DFT results

1. CrB-type niobium monoboride in Cmcm, orthorhombic, (001) slab, film thickness 9.5 Å: DFT-PBE WF 3.39 eV; vs observed: NbB (Cmcm): work function = 3.61 eV (298 K)
2. Zr₃HfSe₈, chlorine-for-selenium substitution (site 2 of 6) in a sheet, 1/24 substitution: DFT-PBEsol (remark: doubtful) WF 5.05 eV
3. 3R-niobium(IV) sulfide in R3m, rhombohedral, 2D slab, 1 ML: PBE+D3(BJ) WF 6.03 eV
4. In₂BiTe₃, (10-10)-oriented film, approx. thickness: 8 Å, orientation: {211} (parent cubic basis), substitution: Sc for outermost In: DFT-PBEsol WF 4.88 eV